Calculated properties

formula	system	theory	remark	r(O–C) (newly formed bond, product) [Å]
α-quartz SiO2(0001) with 9.7 × 10¹⁴ F atoms/cm²	etch step (*O)SiF3 + CH3F(g) → *OCH3 + SiF4(g) (CH3F breaking the last Si-O back bond; once the site has reacted with 1 HF), computational cell spanning 1.44 nm² in the surface plane	r2SCAN+rVV10	other bonds change too	1.44